Computed values

crystal & symmetry & case & functional & remark & result & expt. \\
\hline
FeVO4 & I-4m2 & Cl substituting for O, 1 in 16 & PBEsol & doubtful: the moment doesn't fit the electron count, so bands are partly filled on this k-mesh & calculated widest gap near the Fermi level 0.936 eV; calculated gap between filled and empty levels 0.000 eV & undoped FeVO4 (phase I, P-1): band gap 2.1 eV \\
2H-ScCuO2 & - & S(O) defect, substitution level 1/16 & HSE06 & - & calculated widest gap near the Fermi level 3.262 eV; calculated gap between filled and empty levels 3.262 eV & undoped ScCuO2 (phase not stated): optical gap 3.3 eV \\
ZnWO4 & P2/c, No. 13 & Bi(W) defect, substitution level 1/8 & DSH & - & calculated widest gap near the Fermi level 2.663 eV; calculated gap between filled and empty levels 0.766 eV; net spin moment of the cell 1 μB; largest spin moment on one atom 0.447 μB & - \\
Ga3BNP3 & Amm2, No. 38 & V(N) (q = 0) defect, simulation box of 48 atoms & PBEsol & - & calculated widest gap near the Fermi level 0.250 eV; calculated gap between filled and empty levels 0.000 eV & - \\